Calculated properties

PtAgIr6 [P4/mmm, tetragonal]
functional: DFT-PBEsol
atomic volume: 14 Å3/atom

Mg2ZnSn3O6 [Cm, monoclinic]
functional: DFT (r2SCAN)
atomic volume: 17 Å3/atom